Computed values

Ge4RuP4 in P1, -1.5% uniaxial strain along [100] | r²SCAN | mh* (harmonic average over directions) 1.077 mₑ | E_strain 2.080 meV atom⁻¹ | uniaxial stress σ (positive in tension) -2.327 GPa
C14H4S12 in P-1, -1% biaxial strain in the (001) plane | mTASK (remark: doubtful) | mh* (harmonic average over directions) 2.387 mₑ
Mg3V2O8 (magnesium orthovanadate) in Cmce | MS-PBEl | mh* (harmonic average over directions) 3.601 mₑ
AlN (aluminium nitride) in R3m | r²SCAN | mh* (harmonic average over directions) 0.759 mₑ